First-principles data

Q: What does DFT-r2SCAN give for LuY2Au6 (space group I4/mmm)?
A: The net spin moment is 0.00 μB per atom.

Task: estimate the DFT-HSE06 result for AgCd4P11 (space group No. 216).
Answer: calculated smallest direct gap 0.77 eV

Q: What does DFT-r2SCAN give for CaGeN2 (space group P212121)?
A: The mass density is 4.48 g/cm3.

Q: What does DFT-r2SCAN give for TaNbC2 (space group P63/mmc)?
A: The formation energy from the elements is -0.67 eV/atom.

Q: What does DFT-r2SCAN give for ordered Sn0.625Ge0.125Si0.25 (space group No. 82)?
A: The V/N is 29.5 A^3/atom.

Task: estimate the r2SCAN+D4 result for AuSbTe3 (space group No. 160).
Answer: calculated band gap 0.00 eV

Q: What does DFT-r2SCAN give for zircon-type tantalum borate?
A: The formation energy from the elements is -2.93 eV/atom.

Task: estimate the DFT-PBEsol result for ScTiRu2 (111) (space group No. 225).
Answer: E_surf 2.64 J m-2

Task: estimate the r2SCAN+U result for CuBe2CoO4 (space group No. 82).
Answer: formation energy from the elements -1.94 eV/atom

Task: estimate the Boltzmann equation in r2SCAN result for Al2TeO6 (space group P42/mnm) (temperature: 300, grain: 20).
Answer: r2SCAN BTE lattice thermal conductivity at 300 K, averaged over x, y and z 32.72 W m⁻¹ K⁻¹, lattice thermal conductivity along the least conductive direction at 300 K (BTE, r2SCAN) 31.03 W m⁻¹ K⁻¹, lattice thermal conductivity anisotropy ratio κ_max/κ_min at 300 K (BTE, r2SCAN) 1.16, mean phonon Γ/ω at 300 K (r2SCAN BTE) 0.61 %, proportion of κL due to wave-like phonon tunnelling at 300 K (Boltzmann equation, r2SCAN) 1.23 % and r2SCAN orientationally averaged lattice thermal conductivity κ_lat for 20 nm grains at 300 K 9 W m⁻¹ K⁻¹

Q: What does DFT-r2SCAN give for Sc2BeC2 (space group I4/mmm)?
A: The net spin moment is 0.00 μB per atom.

Q: What does rev-vdW-DF2 give for (NO)(SO2)(BF4) (space group No. 2)?
A: The V/N is 15.5 A^3/atom.